Computed values

Calculations on LiMn2I6 (C2/m) with r²SCAN+rVV10 yield a volume of 32.7 Å³ per atom. Calculations on Sc5Si2Bi2 (Cmce) with r2SCAN meta-GGA yield a density of 5.79 g/cm³, an energy above competing phases of -15 meV/atom, a cohesive energy of 4.63 eV/atom and a states at Fermi level of 0.57 per eV per atom. Calculations on Mo6Fe7 (R-3m) with DFT (PBEsol) yield a volume of 12.4 Å³ per atom. Calculations on an Ag dopant on an In site (AgIn) in CdInPSe (R3m) with r²SCAN+rVV10, against HSE06's band edges yield a defect's donor level, below the conduction-band bottom of 1.17 eV, a defect's acceptor level, above the valence-band top of 0.31 eV and a defect's deepest level, from the nearer band edge of 0.61 eV. Calculations on LiPd2Sb2 (P-6m2) with r2SCAN meta-GGA yield a density of 8.39 g/cm³, an energy above competing phases of 143 meV/atom, a cohesive energy of 3.37 eV/atom and a states at Fermi level of 0.40 per eV per atom. Calculations on K2CoO2 (P2_1/c) with r²SCAN+U yield a shear modulus of 14 GPa and a Young's modulus of 36 GPa. Calculations on Ba2AgInO4 (P4/mmm) with HSE06 hybrid DFT yield a calculated least direct gap of 3.20 eV. With r2SCAN meta-GGA, we obtain for a neutral vacant Ge site (VGe) in clinopyroxene magnesium metagermanate (C2/c) (Ge-rich chemical potentials) a formation energy of 9.35 eV.